PBEsol+DMFT run on TiMn2Fe5 (space group I4/mmm), at 5 GPa finished: maximum long-time d-shell magnetic moment in the paramagnetic phase = 0.669 Bohr magnetons, maximum equal-time d-shell moment = 2.058 Bohr magnetons, quasiparticle mass enhancement factor m*/mb = 1.863
PBEsol+DMFT run on α-MnMoO4-type chromium vanadate (space group C2/m), at 1.5 GPa finished: maximum long-time d-shell magnetic moment in the paramagnetic phase = 2.865 Bohr magnetons, maximum equal-time d-shell moment = 3.027 Bohr magnetons
PBEsol+DMFT run on molybdenum iron boride (Mo2FeB2) (space group P4/mbm), +2.4% biaxial strain in the (110) plane finished: maximum long-time d-shell magnetic moment in the paramagnetic phase = 1.676 Bohr magnetons, maximum equal-time d-shell moment = 2.246 Bohr magnetons
PBEsol+DMFT run on ordered W0.25Mo0.75STe (space group P-6m2) finished: maximum long-time d-shell magnetic moment in the paramagnetic phase = 0.065 Bohr magnetons, maximum equal-time d-shell moment = 1.761 Bohr magnetons, quasiparticle mass enhancement factor m*/mb = 1.046
PBEsol+DMFT run on CoIr4Fe3 (space group I4/mmm) finished: maximum long-time d-shell magnetic moment in the paramagnetic phase = 1.382 Bohr magnetons, maximum equal-time d-shell moment = 2.193 Bohr magnetons, quasiparticle mass enhancement factor m*/mb = 2.039
PBEsol+DMFT run on CrOsCo4Al2 (space group R-3m) finished: maximum long-time d-shell magnetic moment in the paramagnetic phase = 2.785 Bohr magnetons, maximum equal-time d-shell moment = 3.211 Bohr magnetons
PBEsol+DMFT run on VSn4 (space group I-42m) finished: maximum long-time d-shell magnetic moment in the paramagnetic phase = 0.886 Bohr magnetons, maximum equal-time d-shell moment = 2.123 Bohr magnetons, quasiparticle mass enhancement factor m*/mb = 1.600
PBEsol+DMFT run on TaMnRh2 (space group P4/mmm) finished: maximum long-time d-shell magnetic moment in the paramagnetic phase = 3.738 Bohr magnetons, maximum equal-time d-shell moment = 3.876 Bohr magnetons
PBEsol+DMFT run on CoPt4Ge3 (space group I4/mmm), on the lattice of CoPt4Cu3 finished: maximum long-time d-shell magnetic moment in the paramagnetic phase = 0.572 Bohr magnetons, maximum equal-time d-shell moment = 1.488 Bohr magnetons, quasiparticle mass enhancement factor m*/mb = 1.270
PBEsol+DMFT run on Mn2Ga2Si (space group P-3m1), -3% biaxial strain in the (0001) plane, other dimensions held finished: maximum long-time d-shell magnetic moment in the paramagnetic phase = 1.200 Bohr magnetons, maximum equal-time d-shell moment = 2.203 Bohr magnetons, quasiparticle mass enhancement factor m*/mb = 2.588
PBEsol+DMFT run on TiMnFePt (space group F-43m), +2.25% biaxial strain in the (001) plane, other dimensions held finished: maximum long-time d-shell magnetic moment in the paramagnetic phase = 3.650 Bohr magnetons, maximum equal-time d-shell moment = 3.787 Bohr magnetons
PBEsol+DMFT run on ZnMnSi (space group P4/nmm) (remark: not the ground state) finished: maximum long-time d-shell magnetic moment in the paramagnetic phase = 1.794 Bohr magnetons, maximum equal-time d-shell moment = 2.500 Bohr magnetons
PBEsol+DMFT run on RbPbRhF6 (space group F-43m), at 4 GPa finished: maximum long-time d-shell magnetic moment in the paramagnetic phase = 0.000 Bohr magnetons, maximum equal-time d-shell moment = 0.820 Bohr magnetons
PBEsol+DMFT run on L12-ordered CoPt3 finished: maximum long-time d-shell magnetic moment in the paramagnetic phase = 1.661 Bohr magnetons, maximum equal-time d-shell moment = 1.935 Bohr magnetons, quasiparticle mass enhancement factor m*/mb = 3.457
PBEsol+DMFT run on Rh3Co4Pt (space group Pmm2) finished: maximum long-time d-shell magnetic moment in the paramagnetic phase = 1.123 Bohr magnetons, maximum equal-time d-shell moment = 1.764 Bohr magnetons, quasiparticle mass enhancement factor m*/mb = 2.277
PBEsol+DMFT run on FeZn5 (space group Cmmm), on the lattice of FeNi5 finished: maximum long-time d-shell magnetic moment in the paramagnetic phase = 0.938 Bohr magnetons, maximum equal-time d-shell moment = 1.736 Bohr magnetons, quasiparticle mass enhancement factor m*/mb = 2.596
PBEsol+DMFT run on Ni5Au2Sb (space group I4/mmm), on the lattice of Ni5Mn2Sb finished: maximum long-time d-shell magnetic moment in the paramagnetic phase = 0.128 Bohr magnetons, maximum equal-time d-shell moment = 0.967 Bohr magnetons, quasiparticle mass enhancement factor m*/mb = 1.493
PBEsol+DMFT run on Ti2TaNbC3 (space group Cm) finished: maximum long-time d-shell magnetic moment in the paramagnetic phase = 0.043 Bohr magnetons, maximum equal-time d-shell moment = 1.675 Bohr magnetons, quasiparticle mass enhancement factor m*/mb = 1.057
PBEsol+DMFT run on Co2WSi3 (space group P-4m2) finished: maximum long-time d-shell magnetic moment in the paramagnetic phase = 0.000 Bohr magnetons, maximum equal-time d-shell moment = 1.347 Bohr magnetons
PBEsol+DMFT run on MgCo2AsP (space group Fmm2), Fmm2 order finished: maximum long-time d-shell magnetic moment in the paramagnetic phase = 0.238 Bohr magnetons, maximum equal-time d-shell moment = 1.359 Bohr magnetons, quasiparticle mass enhancement factor m*/mb = 1.441
PBEsol+DMFT run on Hf4FeCu3 (space group P4/mmm) finished: maximum long-time d-shell magnetic moment in the paramagnetic phase = 0.525 Bohr magnetons, maximum equal-time d-shell moment = 1.744 Bohr magnetons, quasiparticle mass enhancement factor m*/mb = 1.210
PBEsol+DMFT run on Ba2RuHgO6 (space group Fm-3m) finished: maximum long-time d-shell magnetic moment in the paramagnetic phase = 1.931 Bohr magnetons, maximum equal-time d-shell moment = 2.370 Bohr magnetons, quasiparticle mass enhancement factor m*/mb = 2.700
PBEsol+DMFT run on BaMn2PAs (space group I4mm) finished: maximum long-time d-shell magnetic moment in the paramagnetic phase = 1.815 Bohr magnetons, maximum equal-time d-shell moment = 2.561 Bohr magnetons
PBEsol+DMFT run on Mn4Ru8SbAs3 (space group Pm-3m), -0.75% uniaxial strain along [001] finished: maximum long-time d-shell magnetic moment in the paramagnetic phase = 3.573 Bohr magnetons, maximum equal-time d-shell moment = 3.725 Bohr magnetons